Calculated properties

Within r²SCAN, an O atom (neighbours Zn at 2.00 Å (which has 4 O), Zn at 2.03 Å (4 O), Zn at 2.07 Å (4 O), In at 2.21 Å (6 O); 3.42 Å from the defect) at an O vacancy holding one H (charge +1; as H on metal; the missing O was bonded to 1 In and 3 Zn; nearest metals Zn at 1.9 Å, In at 1.9 Å, Zn at 2.1 Å, Zn at 2.6 Å and Zn at 3.3 Å) in amorphous In-Zn mixed oxide with a molar In-to-Zn ratio of 1:1 (remark: such values missed their lab check; a learned potential made the glass) is found to have a quadrupole coupling C_Q of ¹⁷O of 2.81 MHz and a field-gradient asymmetry η of 0.65.

Within r²SCAN, the complex formed by a Ta atom occupying a Hf lattice site and a C atom occupying an O lattice site (Ta(Hf)–C(O)) in monoclinic HfO2 (P21/c, #14) (charge +2, at a 3-fold site of O, C1 symmetry, atom: the defect's C, with 1 O, 1 Ta and 1 Hf as neighbours) is found to have an on-site force constant (stiffest axis, with all other atoms held) of 29.7 eV/Å², an on-site force constant (middle axis, with all other atoms held) of 16.7 eV/Å² and an on-site force constant (softest axis, with all other atoms held) of 6.80 eV/Å².

polar orthorhombic (Pca21) ZrO2 with Sn on 3.12% of the cation sites (stress-free, one quasi-random Zr31SnO64 cell, uniform polarization reversal through the tetragonal structure) was studied in r2SCAN+rVV10, where its volume per cation site (at the transition state) equals 33.99 Å³ and its theoretical band gap (at the transition state) equals 4.49 eV.

The reaction HCl(g) → Cl(surface) + 1/2 H2(g) on Cl-covered W(110) at a coverage of 7.1 Cl atoms/nm², starting from the clean surface (0.85 nm² supercell) was studied in RPBE//r2SCAN+rVV10 (remark: r2SCAN+rVV10 missed its lab check), where its mean reaction energy (from zero up to this coverage) equals -1.27 eV.

A Ga atom (with a share of the trapped electrons; neighbours O at 1.89, 1.92 and 1.93 Å; nearest metal Ga at 2.47 Å; 1.39 Å from the defect) at an O vacancy (charge 0; the missing O was bonded to 2 Ga and 1 Zn; nearest metals Ga at 1.4 Å, Ga at 1.4 Å, Zn at 2.1 Å, In at 3.1 Å and Zn at 3.2 Å) in amorphous indium gallium zinc oxide with an atomic ratio of In:Ga:Zn = 1:1:2 was studied in r2SCAN ΔSCF (remark: not checked against measurements; a learned potential made the glass), where its core-level Ga 2p binding-energy shift (relative to its element's mean in the defect-free film) equals 0.11 eV.

Within ωB97M-V//ωB97X-D3(BJ), the gas-phase dissociative electron attachment e⁻ + SiH3CH2SiH2Me → SiH3CH2SiHCH3⁻ + H (parent molecule: 1,3-disilabutane) (remark: not checked against measurements) is found to have a thermochemical threshold energy at 0 K of 2.67 eV.

Within r2SCAN + spin-orbit coupling, CsCl-type RhBe (remark: not checked against measurements) is found to have an electron-phonon coupling constant λ of 0.401, a transport electron-phonon coupling constant λ_tr of 0.547 and a logarithmic average phonon energy ω_log of 22.4 meV.

The reaction Hhfac → hfac* + H* (by O-H scission; Hhfac = hexafluoroacetylacetone (enol)) on bare Mo(110) surface (surface cell area 1.12 nm²) was studied in rev-vdW-DF2//r2SCAN+rVV10 (remark: r2SCAN+rVV10 missed its lab check on barriers; a lower path may exist), where its activation barrier (from the adsorbed state) equals 0.87 eV and its transition-state energy (relative to the separated reactants) equals -2.27 eV.

SiH3SiH2SiH2 dissociation into SiH2SiH2 and SiH3 on the Si-terminated (011) surface of MnP-type RhSi (lattice axes b < a < c) was studied in harmonic transition-state theory on RPBE//rev-vdW-DF2, where its log10 of the forward rate constant in s⁻¹ (200 °C) equals 6.1, its log10 of the forward rate constant in s⁻¹ (300 °C) equals 7.3, its log10 of the forward rate constant in s⁻¹ (400 °C) equals 8.2 and its log10 of the backward rate constant in s⁻¹ (300 °C, per site at unit coverages) equals 0.1.

Within HSE, the interstitial O2 molecule in InGaZnO4 (amorphous, low density, 5.53 g/cm³) (next to a void, where at charge 0 it settles as molecular O2 in the triplet state, both O atoms lacking bonds to metal cations) (remark: a learned potential made the glass; not checked against measurements, and a related check on crystals missed; one site in one model) is found to have a transition level below conduction band (0/-2) of 0.56 eV.

Within r²SCAN, a Zn atom (bonded to 5 O; to 4 O without the defect; 3.64 Å from the defect) at an O vacancy holding one H (charge +1; as H on metal; the missing O was bonded to 2 In and 2 Zn; nearest metals Zn at 1.8 Å, In at 2.2 Å, In at 2.4 Å, Zn at 2.6 Å and Zn at 3.0 Å) in amorphous In-Zn oxide (In:Zn = 1:3) (remark: not checked against measurements; a learned potential made the glass; without the cell's charged background, about 0.2 eV higher per unit of positive charge; with the core hole its sign may differ) is found to have an initial-state Zn 1s binding-energy shift (relative to its element's mean in the defect-free film) of -0.05 eV and an initial-state Zn 1s binding-energy shift (relative to the same atom without the defect) of -0.07 eV.

Within ωB97M-V/C-PCM//B3LYP-D4, the aqueous oxidation of the Si-B bond of Si(OH)3-BH3⁻ (a cluster model of boron-doped silicon) by H2O2 (concerted oxidation with 3 additional explicit waters, etchant concentration 1 mol L⁻¹) (remark: this method missed its lab check; probably too high, as this functional overestimates saddles with a long O-O bond) is found to have a Gibbs energy of the transition state relative to the separated reactants (Si-O forms, B-O forms, Si-B breaks, O-O breaks and H transfer, 25 °C) of 134.7 kJ/mol.

Within r2SCAN+rVV10, an antiparallel bilayer of WSi2N4 with its upper layer shifted 5/6 of the cell's long diagonal from AbBcBbA AcCbCcA stacking (sites lettered from the bottom, anions in capitals, AbBcBbA BaAcAaB is at 1/3) (remark: not checked against measurements) is found to have an energy relative to AbBcBbA BaAcAaB stacking of 60.94 meV per unit cell and an interlayer spacing between the facing atomic planes of 3.282 Å.

An In atom (bonded to 5 O; to 6 O without the defect; 2.66 Å from the defect) at an O vacancy (charge +2; the missing O was bonded to 1 In and 3 Zn; nearest metals Zn at 2.0 Å, Zn at 2.0 Å, Zn at 2.3 Å, In at 2.7 Å and In at 3.3 Å) in amorphous In-Zn mixed oxide with a molar In-to-Zn ratio of 2:1 was studied in r²SCAN (remark: such values missed their lab check, which had only other elements; a learned potential made the glass), where its quadrupole coupling C_Q of ¹¹⁵In equals -236 MHz and its field-gradient asymmetry η equals 0.55.

regular Ge–Ge pair bond in the near-interface region of GeO2 on Ge(001) (1.1 Å into the Ge from interface 1, total charge 0, reaction: Ge-Ge + H2O → Ge-OH + H-Ge) was studied in r²SCAN (remark: one path at one site in one model; an end point may not be fully relaxed; only H's modes are counted; not checked against measurements), where its zero-point correction to the forward barrier (with hydrogen) equals -0.188 eV, its zero-point correction to the forward barrier (with deuterium) equals -0.133 eV, its zero-point correction to the reverse barrier (with hydrogen) equals -0.075 eV, its zero-point correction to the reverse barrier (with deuterium) equals -0.053 eV, its zero-point correction to the reaction energy (with hydrogen) equals -0.114 eV and its zero-point correction to the reaction energy (with deuterium) equals -0.081 eV.

Bis(ethylcyclopentadienyl)ruthenium adsorbed on a full inhibitor layer of trimethoxy(propyl)silane (bound by Si(nPr)(OMe)3 + H* → SiC5H13O2* + CH4O; 1.6 per nm²), less one molecule per cell, on a-Ta2O5 (4.7 OH/nm²) (surface cell area 1.27 nm²) was studied in optB88-vdW//r2SCAN+rVV10 (remark: not checked against measurements; one patch of a glass that a learned potential made; the slab has a lower form), where its molecular adsorption energy (negative if bound) equals -1.34 eV.

Within rev-vdW-DF2, the decomposition of surface-bound CCCC to 2 surface-bound C2 fragments on the Ir(111) facet is found to have a C-C distance in the transition state (breaking bond) of 2.22 Å, a magnitude of the transition state's imaginary frequency (rigid slab) of 300 cm-1, a net Bader charge on the adsorbate in the transition state of -1.17 e and a zero-point correction to the forward barrier of -0.09 eV.

Within RPBE//rev-vdW-DF2, atomic Ti adsorbed on Si/Ti-terminated Ti5Si3(0001) (remark: the same calculation in rev-vdW-DF2 missed its lab check; its magnetic state may differ from rev-vdW-DF2's) is found to have a formation energy (against Ti(s)) of -0.03 eV.

Within HSE, interstitial Ar in wurtzite AlN (P63mc) (remark: the carriers may be the host's own; a lower state may be missing; not converged with the cell's size; this method missed its lab check on levels) is found to have an emission width at 300 K (electron capture at charge +1) of 0.77 eV.

Within r2SCAN+rVV10//rev-vdW-DF2, the reaction CH2CHC(a) → CHCHC(a) + H(a) on PtSi(011), Si termination, b < a < c axis convention (remark: not checked against measurements) is found to have a reaction energy (each species adsorbed separately) of 0.53 eV.

Within ωB97M-V/C-PCM//B3LYP-D4, the aqueous cleavage of the As-O bond of As(OH)2-OAs(OH)2 (a cluster model of the native oxide of a III-V compound of As) by HCl (3 further explicit waters, etchant at 1 mol/L, its parts already together, direct path with no adduct) (remark: this method missed its lab check; the change with temperature is unreliable) is found to have a log10 of the Eyring rate per bond in s⁻¹ (80 °C, 1 mol/L of preassociated etchant) of 4.3.

model 2 of the a-SiO2/a-InGaZnO4 interface with a nearby oxygen vacancy (in a-InGaZnO4 4.2 Å from interface 1, at a site bound to 3 Ga, Fermi energy at the a-InGaZnO4 valence-band edge, against the isolated O2 molecule) was studied in HISS (remark: one site in one model; not checked against measurements), where its formation energy (charge +1) equals 2.09 eV and its formation energy (charge 0) equals 4.96 eV.

An O atom (bonded to 2 In and 1 Zn at 1.97 to 2.15 Å) in amorphous In-Ga-Zn oxide (In:Ga:Zn = 1:4:1) (defect-free, quenched sample 1) was studied in r2SCAN with semicore states (remark: such values missed their lab check; a learned potential made the glass; the sign means little, as η is near 1), where its quadrupole coupling C_Q of ¹⁷O equals -3.89 MHz.

an isolated neutral Y–Sb atom pair (lowest state found, referenced to the free atoms) was studied in scalar-relativistic MP2 (remark: not checked against measurements), where its interaction energy (0.4 Å apart) equals 5490.2 eV, its interaction energy (0.45 Å apart) equals 3906.9 eV, its interaction energy (0.5 Å apart) equals 2882.4 eV, its interaction energy (0.6 Å apart) equals 1673.1 eV, its interaction energy (0.7 Å apart) equals 998.6 eV and its interaction energy (0.8 Å apart) equals 599.0 eV.

the reaction cyclo[C(CH2CH3)(SiI3)CHCHCHCH]* → cyclo[C(CH2CH3)(SiI2)CHCHCHCH]* + I* on Si-terminated NiSi2(111) was studied in harmonic transition-state theory on optB88-vdW//rev-vdW-DF2 (remark: the same calculation in rev-vdW-DF2 missed its lab check on barriers; the barrier may be too low, as DFT didn't follow the whole path), where its log10 of the forward rate constant in s⁻¹ (200 °C) equals 5.0, its log10 of the forward rate constant in s⁻¹ (300 °C) equals 6.4, its log10 of the forward rate constant in s⁻¹ (400 °C) equals 7.4, its log10 of the backward rate constant in s⁻¹ (300 °C, per site at unit coverages) equals -3.6 and its log10 of the reaction probability per collision from the gas (300 °C) equals -3.2.

Within r2SCAN+rVV10, S on O's site near the interface of amorphous Al2O3 on monolayer MoS2 (1.0 Å into the amorphous Al2O3 from interface 1, at a site bonded to 3 Al) (remark: one site in one model; includes a wider rearrangement of the stack; not converged with the cell's size; the same calculation in HSE06 missed its lab check) is found to have an effective correlation energy U (charge +1) of -0.20 eV.

The complex formed by H at an interstitial site and an O atom occupying a C lattice site (H(i)–O(C)) in 4H-SiC (most stable geometry for each charge state) was studied in HSE (remark: the pair may not be bound; not checked against measurements), where its relaxation volume (charge +3, Fermi level at the valence band top) equals 1.2 Å³, its relaxation volume (charge +3, Fermi level at the conduction band bottom) equals 2.2 Å³, its slope of the formation energy with tensile biaxial strain in the (001) plane (charge +3, Fermi level at the valence band top) equals -122 meV/%, its slope of the formation energy with tensile strain under uniaxial stress along [100] (charge +3, Fermi level at the valence band top, minimum over orientations) equals -77 meV/% and its slope of the formation energy with tensile strain under uniaxial stress along [100] (charge +3, Fermi level at the valence band top, maximum over orientations) equals -27 meV/%.

A surface Ti atom (bonded to 6 Si, and to O of the adsorbate; level with the adsorbate-free surface's top heavy atom) beside reacted N2O (split into N2 (on Ti) and O (on Si and Ti)) on pristine C54 TiSi2(001) (coverage = 0.64/nm2) was studied in r2SCAN on r2SCAN+rVV10 geometries (remark: the thin slab distorts; the surface is metastable, as it has a lower form; other products may be lower), where its Bader charge of Ti (ground state) equals 1.42 e and its Bader charge of Ti (with the core hole, counting its charge) equals 1.01 e.

Within ωB97M-V//r2SCAN+rVV10, C2H6 on hydroxylated bixbyite Y2O3(111) with 3.1 bridging OH per nm² (molecularly adsorbed at 0.52 per nm²) (remark: not checked against measurements) is found to have an adsorption energy (negative if bound) of -0.42 eV.

Within transition-state theory on optB88-vdW//r2SCAN+rVV10, the reaction [C5H7O2]* + HfI4 → I* + [C5H7O2]HfI3 at a full inhibitor layer of acetylacetone (enol) (bound by Hacac + NH2* → C5H7O2* + NH3; 3.4 per nm²) on amorphous Si3N4 with 4.3 NH2 and 4.3 NH per nm² (1.16 nm² cell, gas at 10 Pa) (remark: not checked against measurements; a higher saddle may lie on the way; its edge-sharing tetrahedra may be unusually reactive; one patch of a glass that a learned potential made; the slab has a lower form; with estimated vibrations) is found to have a log10 of the net rate per site in s⁻¹, ignoring competing reactions (150 °C) of -32.5, a log10 of the net rate per site in s⁻¹, ignoring competing reactions (250 °C) of -25.2 and a log10 of the net rate per site in s⁻¹, ignoring competing reactions (350 °C) of -21.6.

An In atom occupying a Zr lattice site (In(Zr)) in tetragonal ZrO2 was studied in r2SCAN with HSE06 band edges (remark: a further charge may be stable; this method missed its lab check), where its only stable charge equals -1 e.

The reaction Ru(dmpd)2 → Ru(dmpd)* + dmpd* (Ru(dmpd)2 = bis(2,4-dimethylpentadienyl)ruthenium) on amorphous MoO3 with 4.1 OH per nm² (a model of molybdenum's native oxide) (1.46 nm² cell) was studied in HSE06-D3(BJ)//r2SCAN+rVV10 (remark: r2SCAN+rVV10 missed its lab check on barriers; a structure isn't fully relaxed; from a constrained structure, not a true saddle; includes a surface proton's move; its electronic state is in doubt; one patch of a glass that a learned potential made), where its activation barrier (from the adsorbed state) equals 2.30 eV.